compound & space group & case & theory & remark & result \\
\hline
Nb$_5$TaC$_6$ & P$\bar{3}$m1 & sulfur on the carbon site (site 3 of 3), 1 of 24 replaced & r2SCAN+SOC & - & DOS near E$_F$ (about ±0.4 eV) 0.306 states/eV per atom \\
Hg$_7$SeTe$_6$ & Cm & neutral mercury antisite on the tellurium site (site 4 of 6), cell size N$_{atoms}$ = 42 & r2SCAN+D4 & - & calculated energy separation between the highest filled and lowest empty states 0.000 eV \\
Ru$_4$TaHf$_3$ & P4/mmm & zirconium on the hafnium site (site 2 of 2), 1 of 12 replaced & HSE06 hybrid DFT & - & energy of substitution 0.26 eV \\
GaAu$_3$Mg$_4$ (110) surface & P4/mmm & thickness t = 11.6 Å & DFT (PBEsol) & - & electron work function 4.08 eV \\
MgBe2N2 & P-3m1 & - & HISS & - & calculated E$_g$ 6.22 eV \\
AgInGeO4 & I-4 & (100) surface, 10.8 Å film & HSE06 hybrid DFT & - & CBM depth below vacuum 5.89 eV \\
Hf5Te4 & I4/m & La substituting for Hf (13-fold site), 6.67% La & HSE06 hybrid DFT & - & DOS near E$_F$ (about ±0.4 eV) 0.471 states/eV per atom \\
TiAuAl & I4mm & (110) surface, 4.1 Å film & HSE06 hybrid DFT & - & calculated E$_g$ 0.00 eV \\
Cu$_9$Ag$_2$Ca & C2/m & neutral copper vacancy (site 3 of 3), cell size N$_{atoms}$ = 36 & DFT (PBEsol) & - & DOS near E$_F$ (about ±0.4 eV) 0.330 states/eV per atom \\
TaMoReS6 & Cm & sheet, 1 layer & r2SCAN+D3(BJ) & - & ionization potential (IP) 5.73 eV \\
Ir2NiGe4 & - & (001) film, about 11 Å thick (on the ordered crystal's own axes), with Ru for the outermost Ir & DFT-LDA & - & electron work function 4.72 eV \\
SnIn$_2$Au$_2$Pd$_3$ & R3m & platinum on the palladium site (next to 4 Au, 4 In and 3 Pd), Pt doping level: 8.33% & r2SCAN meta-GGA & doubtful: differences from other cells or methods may come from unequal k-meshes, smearings or other settings & unit cell dimension c 27.33 Å; ΔV/V (per-atom volumes) 0.183 % \\
Cu$_3$MnSr$_2$As$_4$ & P$\bar{4}$m2 & gold on the copper site (5-fold site), Au doping level: 6.67% & r2SCAN meta-GGA & not the ground state & spin polarisation near the Fermi level 17.50 %; total spin magnetic moment of the cell 23.87 μ_B; maximum spin magnetic moment on a single atom 4.250 μ_B \\
Y4Ge2N & I4/mmm & (001) surface, 7.5 Å film & DFT (PBEsol) & - & DOS near E$_F$ (about ±0.2 eV) 0.711 states/eV per atom \\
Nb4VC2N3 & P3m1 & Fe substituting for V, 1 in 4 & r2SCAN+rVV10 & - & DOS near E$_F$ (about ±0.4 eV) 0.370 states/eV per atom \\
CoRhP & P4/nmm & - & DFT-LDA & - & DOS near E$_F$ (about ±0.2 eV) 0.795 states/eV per atom \\